First-principles data

At the GGA-PBE level, NiFe2 [P-3m1, trigonal] ((0001)-plane biaxial strain: -1%) shows a volume of 11 Å³/atom.